| compound | space group | method | theoretical least direct gap [eV] |
|---|---|---|---|
| monoclinic TlCuSe<sub>4</sub> | P2<sub>1</sub>/c | r²SCAN+rVV10 | 0.77 |